formula; case; theory; remark; ¹¹⁵In quadrupolar coupling constant C_Q [MHz]
amorphous phase of In-Ga-Zn-O with 4:2:3 cation stoichiometry; "In atom (bonded to 5 O; to 6 O without the defect; 2.52 Å from the defect) at an O vacancy holding two H (charge 0; as two H on metals; the missing O was bonded to 1 In, 1 Ga and 2 Zn; nearest metals Ga at 1.6 Å, Zn at 1.9 Å, In at 2.5 Å, Zn at 2.7 Å and Zn at 3.4 Å)"; HSE06 on r²SCAN geometries; "such values missed their lab check, which had only other elements; a learned potential made the glass; the sign means little, as η is near 1"; -269
amorphous phase of In-Ga-Zn-O with 3:1:1 cation stoichiometry; "In atom (bonded to 5 O; 2.61 Å from the defect) at an O vacancy holding two H (charge +2; as one H on metal and a hydroxyl; the missing O was bonded to 3 In and 1 Zn; nearest metals In at 2.1 Å, In at 2.2 Å, Zn at 2.7 Å, In at 2.7 Å and Zn at 2.9 Å)"; LAK on r²SCAN geometries; "such values missed their lab check, which had only other elements; a learned potential made the glass"; -255